Simulation summary

Compound & Symmetry & System & Method & Remark & Best power factor with electrons, as a mean over directions, by a model fitted to full matrix elements [μW/(cm K²)] \\
\hline
NaNbS$_{2}$ & P6$_{3}$/mmc & carriers: electrons & a model fitted to full electron-phonon transport (PBEsol, on bands fitted to HSE06's) & - & 33 \\
Cs$_{3}$AgSe$_{2}$ & R-3c & - & a model fitted to full electron-phonon transport (PBEsol, on bands fitted to HSE06's) & - & 2.8 \\
AgZn$_{2}$AlO$_{4}$ & I-42m & - & a model fitted to full electron-phonon transport (PBEsol, on bands fitted to HSE06's) & - & 3.3 \\
Cu$_{2}$InBSe$_{4}$ & I-4 & - & a model fitted to full electron-phonon transport (PBEsol, on bands fitted to HSE06's) & - & 13 \\
Ag$_{2}$BeSnS$_{4}$ & I-42m & - & a model fitted to full electron-phonon transport (PBEsol, on bands fitted to HSE06's, with spin-orbit coupling) & - & 6.9 \\
chalcopyrite ZnSiAs$_{2}$ & I-42d & - & a model fitted to full electron-phonon transport (PBEsol, on bands fitted to HSE06's, with spin-orbit coupling) & - & 31 \\
ordered Mg$_{0.5}$Cd$_{0.5}$Te & P-4m2 & - & a model fitted to full electron-phonon transport (PBEsol, on bands fitted to HSE06's, with spin-orbit coupling) & - & 5.8 \\
layered hexagonal MgMoN$_{2}$ & - & - & a model fitted to full electron-phonon transport (PBEsol, on bands fitted to HSE06's, with spin-orbit coupling) & - & 53 \\
Sc$_{2}$O$_{2}$S & P6$_{3}$/mmc & - & a model fitted to full electron-phonon transport (PBEsol, on bands fitted to HSE06's) & - & 9.6 \\
chalcopyrite LiInTe2 & I-42d & carriers: electrons & a model fitted to full electron-phonon transport (PBEsol, on bands fitted to HSE06's, with spin-orbit coupling) & - & 5.9 \\
Mg$_{2}$ZnO$_{3}$ & P-3m1 & - & a model fitted to full electron-phonon transport (PBEsol, on bands fitted to HSE06's) & - & 4.2 \\
O3-NaScO$_{2}$ & - & - & a model fitted to full electron-phonon transport (PBEsol, on bands fitted to HSE06's) & not converged & 13 \\
BaCu$_{2}$O$_{2}$ & I4$_{1}$/amd & - & a model fitted to full electron-phonon transport (PBEsol, on bands fitted to HSE06's) & - & 2.6 \\
CaO & - & - & a model fitted to full electron-phonon transport (PBEsol, on bands fitted to HSE06's) & - & 15 \\